Relaxed structures from a DFT study of F on N's site at the threading screw (c-type) dislocation in GaN (P63mc)

They can include metastable forms and reference structures, such as a clean host or a free molecule. Learned potentials proposed many of the starting structures, and made any amorphous part.

The defect in the dipole's cell (FGa336N335), relaxed in r2SCAN:
672
Lattice="17.5781 -19.2567 2.5678 20.6375 19.2567 -2.5087 0 0 10.3674" pbc="T T T"
N 15.377 13.305 -1.389
N 16.96 10.54 -1.333
N 23.32 10.568 -1.298
N 24.899 13.334 -1.29
N 20.139 10.563 -1.225
N 18.543 13.321 -1.187
N 21.725 13.332 -1.159
N 23.294 16.101 -0.99
Ga 13.735 8.701 -0.914
Ga 26.535 8.73 -0.885
N 20.116 16.09 -0.946
Ga 15.329 11.463 -0.795
Ga 15.333 5.945 -0.654
Ga 24.931 5.983 -0.672
Ga 16.91 8.718 -0.663
Ga 24.942 11.486 -0.728
Ga 20.134 8.719 -0.601
Ga 23.359 8.743 -0.647
Ga 18.51 11.479 -0.603
Ga 21.757 11.49 -0.581
Ga 16.924 14.222 -0.569
Ga 18.534 5.935 -0.491
Ga 21.736 5.95 -0.494
Ga 20.127 14.225 -0.456
Ga 23.331 14.235 -0.506
N 4.248 3.244 -0.253
Ga 16.945 3.199 -0.321
Ga 20.141 3.208 -0.269
Ga 23.328 3.231 -0.336
Ga 18.514 16.965 -0.239
Ga 21.705 16.973 -0.224
Ga 12.196 0.457 0.021
Ga 15.381 0.458 -0.006
Ga 18.565 0.46 0.009
Ga 21.738 0.473 0.02
Ga 24.88 0.509 -0.002
N 32.81 3.212 -0.002
N 7.494 3.232 0.056
N 9.263 0.387 0.234
Ga 2.632 2.293 0.23
Ga 23.383 -2.268 0.388
Ga 5.827 2.29 0.351
Ga 34.458 2.264 0.381
N 28.251 -3.17 0.489
Ga 13.825 -2.289 0.482
N 9.05 5.952 0.5
N 31.23 5.964 0.472
Ga 26.563 -2.239 0.622
Ga 31.255 2.24 0.642
N 29.579 3.207 0.641
N 10.616 8.706 0.695
N 29.66 8.73 0.733
Ga 24.979 -5.018 0.787
N 8.947 -3.146 0.775
N 10.736 3.215 0.804
Ga 32.872 5.015 0.846
N 7.432 -5.924 0.919
Ga 12.245 -5.025 0.907
Ga 10.634 -2.245 0.938
Ga 9.048 2.385 0.869
Ga 7.391 5.033 0.87
N 28.067 5.964 0.929
N 12.217 5.945 0.971
N 13.786 8.699 1.04
Ga 10.654 -7.771 1.14
Ga 26.564 -7.781 1.081
N 31.378 -3.163 1.147
Ga 8.98 7.779 1.149
N 26.491 8.732 1.069
Ga 28.147 -4.998 1.19
N 15.385 11.444 1.157
N 24.906 11.501 1.226
N 5.815 -3.16 1.315
N 26.495 3.173 1.342
Ga 29.716 5.015 1.311
N 15.366 5.919 1.302
N 24.906 5.955 1.282
N 16.949 8.693 1.279
N 23.327 8.727 1.296
N 18.543 11.473 1.341
Ga 29.73 -7.786 1.447
Ga 9.067 -4.983 1.362
N 13.797 3.134 1.438
Ga 10.576 5.023 1.389
N 20.138 8.709 1.361
N 21.736 11.49 1.363
N 16.972 14.231 1.384
N 23.313 14.259 1.447
Ga 7.487 -7.768 1.498
N 34.517 -3.163 1.519
Ga 29.732 -2.201 1.537
N 18.547 5.923 1.455
N 21.732 5.938 1.452
Ga 12.152 7.785 1.536
Ga 28.125 7.8 1.543
N 20.138 14.242 1.496
N 16.968 3.16 1.635
N 23.333 3.179 1.619
Ga 13.746 10.539 1.648
Ga 31.319 -5.029 1.685
N 7.162 -0.369 1.662
N 28.246 0.357 1.724
N 20.152 3.174 1.686
Ga 26.533 10.568 1.716
N 18.547 16.998 1.713
N 21.714 17.007 1.73
Ga 5.884 -5.025 1.785
N 4.164 -0.385 1.805
Ga 28.131 2.294 1.842
Ga 26.538 5.051 1.817
Ga 15.327 7.777 1.844
Ga 15.363 13.263 1.842
Ga 7.4 -2.25 1.888
N 1.023 -0.404 1.853
N 32.875 -0.371 1.866
N 36.066 -0.406 1.921
N 15.412 0.389 1.95
Ga 13.74 5.022 1.868
Ga 24.949 7.806 1.853
Ga 16.937 10.535 1.899
Ga 23.348 10.569 1.933
Ga 24.937 13.326 1.938
N 12.249 0.285 1.976
N 18.587 0.413 1.965
N 21.774 0.42 1.977
N 24.977 0.41 1.961
Ga 18.519 7.779 1.966
Ga 21.762 7.794 1.971
Ga 20.14 10.575 1.956
Ga 18.538 13.305 2.045
N 29.536 -0.283 2.051
Ga 12.224 2.215 2.053
Ga 16.935 5.03 2.102
Ga 23.35 5.05 2.09
Ga 21.738 13.321 2.072
N 18.61 -16.02 2.248
Ga 4.254 -2.272 2.188
Ga 32.897 -2.286 2.151
N 2.619 2.355 2.186
Ga 20.144 5.038 2.17
Ga 23.326 16.069 2.236
N 15.397 -16.028 2.302
N 17.016 -2.342 2.28
N 20.208 -2.33 2.265
N 23.413 -2.326 2.347
Ga 8.805 0.345 2.309
Ga 15.372 2.279 2.318
Ga 24.946 2.308 2.286
N 34.445 2.345 2.34
N 5.804 2.383 2.3
Ga 20.127 16.054 2.282
N 13.837 -2.366 2.433
Ga 18.559 2.29 2.401
Ga 21.753 2.3 2.401
N 17.001 -13.289 2.5
N 20.212 -13.283 2.508
N 18.613 -5.074 2.485
N 21.812 -5.065 2.535
N 18.608 -10.549 2.604
N 17.011 -7.815 2.629
N 20.213 -7.808 2.616
N 15.419 -5.084 2.583
N 26.647 -2.341 2.601
Ga 2.602 0.467 2.588
Ga 5.718 0.478 2.583
N 31.233 2.424 2.632
N 13.79 -13.293 2.65
N 23.424 -13.287 2.689
N 15.403 -10.554 2.682
N 21.815 -10.545 2.682
N 25.01 -5.051 2.742
Ga 17.003 -0.46 2.702
Ga 20.182 -0.452 2.707
Ga 23.373 -0.437 2.735
Ga 34.478 0.446 2.687
Ga 31.361 0.545 2.685
Ga 37.654 0.458 2.666
Ga 17.015 -16.97 2.8
N 13.813 -7.818 2.793
N 23.413 -7.8 2.756
Ga 13.842 -0.466 2.753
Ga 26.582 -0.429 2.758
N 8.961 2.271 2.824
N 7.42 5.062 2.824
N 32.849 5.078 2.802
N 12.201 -10.539 2.907
N 25.014 -10.549 2.915
N 12.233 -5.093 2.859
N 10.679 -2.423 2.897
N 26.6 -7.797 3.037
Ga 18.616 -3.206 2.98
Ga 21.804 -3.193 3.018
Ga 4.202 3.216 2.974
Ga 15.417 -14.227 3.122
Ga 18.607 -14.219 3.057
Ga 21.792 -14.218 3.145
N 10.611 -7.772 3.096
N 28.201 -5.062 3.148
Ga 15.443 -3.215 3.067
Ga 10.716 -0.536 3.107
N 9.028 7.768 3.106
Ga 17.016 -11.472 3.235
Ga 20.201 -11.465 3.238
Ga 17.028 -5.965 3.204
Ga 20.209 -5.954 3.183
Ga 25.003 -3.168 3.193
Ga 32.874 3.198 3.221
Ga 15.431 -8.723 3.34
Ga 18.614 -8.714 3.256
Ga 21.797 -8.707 3.323
Ga 23.391 -5.943 3.313
N 9.012 -4.991 3.323
Ga 7.376 3.181 3.268
N 29.634 5.033 3.271
Ga 13.828 -11.473 3.385
Ga 23.382 -11.467 3.401
N 29.782 -7.797 3.404
Ga 13.854 -5.977 3.383
Ga 12.302 -3.243 3.364
N 10.623 4.971 3.35
Ga 24.973 -8.71 3.538
N 7.437 -7.753 3.455
N 29.93 -2.484 3.479
N 12.198 7.752 3.494
N 28.073 7.795 3.5
Ga 12.241 -8.707 3.568
Ga 26.556 -5.95 3.608
N 31.414 -5.086 3.633
N 13.787 10.53 3.604
Ga 10.655 -11.471 3.678
Ga 10.657 -5.935 3.725
N 5.849 -4.977 3.743
Ga 28.192 -3.232 3.712
Ga 8.975 5.926 3.724
Ga 31.292 5.943 3.697
N 26.492 10.566 3.672
N 7.431 -2.169 3.846
N 27.956 2.25 3.797
N 13.79 4.983 3.826
N 26.465 5.041 3.772
N 15.369 7.762 3.8
N 24.903 7.801 3.807
N 15.377 13.303 3.794
Ga 9.069 -8.696 3.9
Ga 28.145 -8.712 3.87
Ga 29.631 3.209 3.878
N 18.537 7.773 3.944
N 21.739 7.79 3.95
Ga 10.565 8.7 3.922
N 16.962 10.537 3.853
N 20.139 10.572 3.934
N 23.317 10.565 3.888
N 24.899 13.332 3.893
Ga 29.744 -5.966 4.035
Ga 9.082 -3.164 3.98
N 12.238 2.174 3.997
Ga 10.561 3.136 3.996
N 23.309 5.038 4.043
Ga 29.71 8.719 3.96
N 18.545 13.319 4
N 21.723 13.33 4.027
Ga 7.483 -5.928 4.146
N 32.984 -2.264 4.099
N 4.258 -2.228 4.143
Ga 29.728 -0.702 4.125
N 16.961 5.009 4.057
N 20.139 5.026 4.125
N 24.875 2.28 4.236
Ga 12.146 5.929 4.198
Ga 28.114 5.97 4.158
N 20.116 16.09 4.238
N 23.294 16.1 4.193
N 15.378 2.242 4.271
Ga 13.734 8.7 4.265
Ga 20.133 8.719 4.34
Ga 26.536 8.73 4.294
Ga 31.389 -3.302 4.398
N 18.557 2.261 4.354
N 21.726 2.272 4.354
Ga 15.333 11.459 4.387
Ga 5.9 -3.17 4.54
N 2.645 0.505 4.54
N 5.849 0.539 4.515
Ga 15.332 5.943 4.527
Ga 24.932 5.981 4.509
Ga 16.92 8.707 4.492
Ga 23.349 8.732 4.509
Ga 24.939 11.483 4.454
N 31.307 0.409 4.639
N 34.493 0.484 4.64
N 37.672 0.495 4.62
Ga 26.509 3.249 4.569
Ga 18.521 11.473 4.558
Ga 21.746 11.483 4.579
Ga 16.925 14.22 4.609
Ga 34.519 -3.219 4.745
N 13.775 -0.514 4.709
N 16.976 -0.495 4.656
N 20.158 -0.486 4.66
N 23.315 -0.482 4.687
N 26.401 -0.482 4.717
Ga 13.736 3.193 4.66
Ga 18.535 5.947 4.67
Ga 21.736 5.963 4.668
Ga 20.127 14.224 4.725
Ga 23.331 14.233 4.672
N 17.006 -16.914 4.756
Ga 23.327 3.232 4.842
N 18.601 -3.23 4.934
Ga 7.506 -0.401 4.901
Ga 28.009 0.508 4.928
N 4.248 3.243 4.931
Ga 16.947 3.2 4.857
Ga 20.141 3.211 4.913
Ga 18.513 16.964 4.943
N 18.605 -14.172 5.011
N 15.393 -3.236 5.023
N 21.807 -3.225 4.974
Ga 4.259 -0.443 5.038
Ga 21.705 16.973 4.959
N 15.405 -14.18 5.077
N 21.801 -14.164 5.098
N 20.214 -5.965 5.137
Ga 1.056 -0.453 5.082
Ga 32.891 -0.5 5.079
Ga 36.084 -0.468 5.147
N 10.463 -0.408 5.088
N 17.007 -11.442 5.188
N 20.209 -11.437 5.191
N 18.611 -8.704 5.208
N 17.007 -5.97 5.157
N 25.019 -3.218 5.154
Ga 12.196 0.457 5.205
Ga 15.381 0.459 5.177
Ga 18.566 0.461 5.192
Ga 21.738 0.474 5.203
Ga 24.88 0.51 5.181
N 7.494 3.232 5.239
N 32.811 3.212 5.182
N 13.806 -11.444 5.339
N 15.406 -8.706 5.294
N 21.816 -8.704 5.276
N 13.797 -5.965 5.339
N 23.421 -5.963 5.269
N 12.166 -3.209 5.327
N 23.41 -11.447 5.355
N 9.263 0.387 5.418
Ga 2.632 2.293 5.414
Ga 15.416 -16.058 5.529
Ga 18.601 -16.047 5.477
N 12.2 -8.703 5.524
N 25.016 -8.716 5.495
Ga 17.007 -2.29 5.509
Ga 20.195 -2.285 5.492
Ga 5.827 2.29 5.535
N 10.61 -11.464 5.635
N 26.621 -5.956 5.567
Ga 23.383 -2.268 5.571
Ga 34.458 2.263 5.564
Ga 17.011 -13.302 5.729
Ga 20.194 -13.294 5.737
N 10.592 -5.936 5.684
Ga 18.611 -5.039 5.715
N 28.25 -3.17 5.672
Ga 13.825 -2.288 5.666
N 9.049 5.952 5.684
N 31.231 5.963 5.655
Ga 18.607 -10.545 5.835
N 28.196 -8.726 5.827
Ga 20.204 -7.789 5.846
Ga 15.427 -5.042 5.814
Ga 21.798 -5.031 5.765
Ga 26.563 -2.239 5.806
Ga 31.255 2.24 5.825
N 29.58 3.206 5.825
Ga 13.832 -13.302 5.877
Ga 23.375 -13.3 5.915
Ga 15.424 -10.548 5.911
Ga 21.792 -10.542 5.912
N 9.023 -8.7 5.856
Ga 17.019 -7.794 5.86
N 10.613 8.706 5.878
N 29.663 8.731 5.916
Ga 13.834 -7.793 6.024
Ga 23.389 -7.785 5.985
N 29.79 -5.952 5.992
Ga 24.979 -5.017 5.97
N 8.947 -3.146 5.959
N 10.736 3.214 5.987
Ga 32.872 5.015 6.03
Ga 24.975 -10.552 6.143
Ga 12.241 -10.547 6.134
N 7.432 -5.924 6.102
Ga 12.245 -5.025 6.091
Ga 10.634 -2.245 6.121
Ga 9.048 2.385 6.052
Ga 7.391 5.032 6.054
N 28.068 5.964 6.112
N 12.216 5.945 6.154
N 13.776 8.702 6.221
N 26.501 8.737 6.249
Ga 10.654 -7.771 6.323
Ga 26.564 -7.781 6.265
N 31.378 -3.164 6.331
Ga 8.978 7.779 6.332
N 15.388 11.442 6.341
Ga 28.147 -4.998 6.373
N 24.904 11.499 6.41
Ga 9.067 -4.983 6.546
N 5.815 -3.161 6.498
N 26.495 3.171 6.526
Ga 29.718 5.015 6.494
N 15.364 5.918 6.486
N 24.908 5.954 6.466
N 16.946 8.692 6.453
F 20.135 8.701 6.505
N 23.331 8.727 6.469
N 18.542 11.473 6.518
N 21.74 11.492 6.538
Ga 29.731 -7.786 6.63
N 13.796 3.133 6.622
Ga 10.575 5.022 6.572
N 18.545 5.916 6.631
N 21.733 5.934 6.629
N 16.965 14.236 6.563
N 23.322 14.265 6.627
Ga 7.486 -7.768 6.681
N 34.517 -3.164 6.701
Ga 29.732 -2.202 6.72
Ga 12.145 7.785 6.72
Ga 28.132 7.799 6.727
N 20.138 14.241 6.68
N 7.162 -0.37 6.846
N 16.967 3.147 6.815
N 23.334 3.167 6.799
Ga 13.744 10.541 6.833
Ga 31.32 -5.03 6.868
N 28.246 0.356 6.908
N 20.152 3.177 6.869
Ga 26.535 10.571 6.901
N 18.546 16.999 6.897
N 21.715 17.007 6.913
Ga 5.884 -5.026 6.968
N 1.023 -0.404 7.037
N 4.164 -0.386 6.988
N 32.875 -0.371 7.05
Ga 28.133 2.293 7.026
Ga 26.543 5.048 7.001
Ga 15.298 7.777 7.024
Ga 24.977 7.806 7.032
Ga 15.36 13.263 7.026
Ga 7.4 -2.25 7.071
N 36.066 -0.407 7.104
N 15.411 0.385 7.133
N 18.588 0.411 7.148
N 24.978 0.406 7.145
Ga 13.735 5.019 7.053
Ga 16.934 10.535 7.088
Ga 23.352 10.569 7.123
Ga 24.94 13.327 7.122
N 29.537 -0.284 7.234
N 12.249 0.284 7.16
N 21.773 0.419 7.16
Ga 12.222 2.214 7.236
Ga 20.141 10.751 7.242
Ga 18.525 13.329 7.229
Ga 32.897 -2.287 7.334
Ga 16.918 5.004 7.286
Ga 23.366 5.024 7.273
Ga 18.351 7.688 7.257
Ga 21.929 7.706 7.262
Ga 21.752 13.345 7.257
N 18.61 -16.02 7.432
Ga 4.253 -2.273 7.37
N 20.208 -2.332 7.448
N 2.619 2.355 7.369
Ga 20.144 5.036 7.362
Ga 23.329 16.074 7.422
N 15.397 -16.028 7.486
N 17.016 -2.342 7.463
N 23.413 -2.326 7.53
Ga 8.805 0.345 7.493
Ga 15.368 2.273 7.503
Ga 24.95 2.302 7.471
N 34.445 2.344 7.524
N 5.804 2.383 7.484
Ga 20.127 16.058 7.467
N 13.836 -2.368 7.617
Ga 18.561 2.287 7.586
Ga 21.752 2.297 7.586
N 17.001 -13.289 7.683
N 20.212 -13.283 7.692
N 18.613 -5.075 7.669
N 21.812 -5.066 7.719
N 13.79 -13.293 7.834
N 18.608 -10.549 7.788
N 17.011 -7.815 7.813
N 20.213 -7.808 7.8
N 15.419 -5.084 7.767
N 26.648 -2.343 7.785
Ga 2.602 0.467 7.772
Ga 5.718 0.478 7.766
Ga 37.654 0.458 7.849
N 31.234 2.423 7.815
N 23.424 -13.288 7.873
N 15.403 -10.554 7.865
N 21.814 -10.545 7.866
N 23.413 -7.8 7.939
N 25.01 -5.051 7.926
Ga 13.841 -0.468 7.938
Ga 17.003 -0.461 7.886
Ga 20.182 -0.454 7.891
Ga 23.373 -0.438 7.919
Ga 26.583 -0.431 7.942
Ga 34.478 0.445 7.87
Ga 31.362 0.545 7.869
Ga 17.015 -16.97 7.983
N 13.813 -7.818 7.977
N 12.233 -5.093 8.043
N 8.961 2.271 8.008
N 7.421 5.062 8.007
N 32.849 5.078 7.985
N 12.202 -10.539 8.091
N 25.013 -10.549 8.099
N 10.68 -2.423 8.081
Ga 18.607 -14.219 8.241
N 26.6 -7.797 8.221
Ga 18.615 -3.207 8.164
Ga 21.804 -3.194 8.201
Ga 4.202 3.216 8.157
Ga 15.417 -14.228 8.306
Ga 21.792 -14.218 8.328
N 10.612 -7.772 8.28
N 28.2 -5.062 8.332
Ga 15.443 -3.216 8.251
Ga 10.716 -0.537 8.291
N 9.029 7.768 8.29
Ga 17.016 -11.472 8.419
Ga 20.201 -11.465 8.422
Ga 18.614 -8.714 8.439
Ga 17.028 -5.965 8.387
Ga 20.209 -5.954 8.367
Ga 25.003 -3.168 8.377
Ga 32.874 3.198 8.405
Ga 15.431 -8.723 8.524
Ga 21.797 -8.707 8.506
Ga 23.391 -5.943 8.496
N 9.013 -4.991 8.506
Ga 12.302 -3.244 8.548
Ga 7.376 3.181 8.452
N 10.624 4.971 8.534
N 29.634 5.033 8.455
Ga 13.829 -11.473 8.568
Ga 23.382 -11.467 8.585
N 7.438 -7.752 8.638
N 29.782 -7.796 8.587
Ga 13.854 -5.977 8.566
Ga 24.972 -8.71 8.722
N 29.93 -2.484 8.663
N 12.2 7.752 8.678
N 28.072 7.795 8.684
Ga 12.241 -8.707 8.752
Ga 26.555 -5.95 8.792
N 31.412 -5.087 8.817
N 13.786 10.53 8.788
Ga 10.657 -11.471 8.862
Ga 10.658 -5.935 8.909
N 5.85 -4.977 8.926
Ga 28.191 -3.233 8.896
Ga 8.976 5.926 8.908
Ga 31.292 5.943 8.881
N 26.493 10.566 8.856
N 7.432 -2.169 9.03
N 27.956 2.25 8.981
N 13.791 4.984 9.01
N 26.464 5.041 8.955
N 15.371 7.764 8.978
N 24.9 7.804 8.985
Ga 9.07 -8.695 9.083
Ga 28.144 -8.712 9.053
Ga 29.631 3.209 9.062
Ga 10.565 8.701 9.107
Ga 29.709 8.719 9.145
Ga 29.743 -5.965 9.219
Ga 9.082 -3.164 9.163
N 12.239 2.174 9.181
Ga 10.561 3.136 9.18
N 16.96 5.007 9.237
N 23.309 5.036 9.223
N 18.542 7.779 9.153
N 21.735 7.795 9.158
Ga 7.485 -5.927 9.33
N 32.982 -2.262 9.282
N 4.26 -2.225 9.326
Ga 29.727 -0.702 9.308
N 20.138 5.024 9.308
Ga 28.113 5.97 9.342
N 24.875 2.279 9.421
Ga 12.146 5.929 9.382
N 15.378 2.241 9.456
N 18.556 2.26 9.539
N 21.727 2.271 9.538
Ga 31.388 -3.302 9.581
Ga 5.901 -3.17 9.723
N 2.645 0.506 9.724
N 5.85 0.54 9.699
N 16.976 -0.496 9.84
N 20.158 -0.487 9.844
N 31.306 0.409 9.823
N 34.493 0.485 9.824
N 37.672 0.495 9.803
Ga 13.736 3.194 9.845
Ga 26.509 3.25 9.754
N 17.006 -16.914 9.94
Ga 34.516 -3.214 9.93
N 13.775 -0.514 9.893
N 23.315 -0.482 9.871
N 26.401 -0.483 9.901
N 18.601 -3.23 10.118
Ga 7.507 -0.4 10.085
Ga 28.009 0.508 10.112
N 18.605 -14.173 10.195
N 15.393 -3.237 10.207
N 21.807 -3.225 10.158
Ga 4.26 -0.441 10.222
N 15.405 -14.18 10.261
N 21.801 -14.164 10.282
N 17.007 -5.97 10.341
N 20.214 -5.965 10.321
N 25.019 -3.218 10.338
Ga 1.057 -0.452 10.266
Ga 32.889 -0.498 10.263
Ga 36.084 -0.466 10.331
N 10.463 -0.408 10.271
N 17.007 -11.442 10.372
N 20.209 -11.437 10.375
N 18.611 -8.704 10.392
N 13.806 -11.444 10.523
N 23.41 -11.447 10.539
N 15.406 -8.707 10.478
N 21.816 -8.704 10.46
N 13.797 -5.965 10.523
N 23.421 -5.963 10.453
N 12.166 -3.209 10.511
Ga 15.416 -16.058 10.713
Ga 18.601 -16.047 10.66
N 12.2 -8.703 10.708
N 25.016 -8.716 10.678
Ga 17.007 -2.291 10.693
Ga 20.195 -2.285 10.676
N 10.61 -11.465 10.819
N 26.621 -5.956 10.751
Ga 17.011 -13.302 10.913
Ga 20.194 -13.294 10.921
N 10.592 -5.936 10.868
Ga 18.611 -5.039 10.899
Ga 21.798 -5.031 10.948
Ga 18.607 -10.545 11.018
N 9.023 -8.7 11.04
N 28.196 -8.727 11.011
Ga 17.019 -7.794 11.043
Ga 20.204 -7.789 11.03
Ga 15.427 -5.042 10.998
Ga 13.832 -13.303 11.061
Ga 23.376 -13.3 11.099
Ga 15.424 -10.548 11.095
Ga 21.792 -10.542 11.096
Ga 13.834 -7.793 11.207
Ga 23.389 -7.785 11.168
N 29.79 -5.952 11.176
Ga 24.976 -10.552 11.327
Ga 12.241 -10.547 11.318
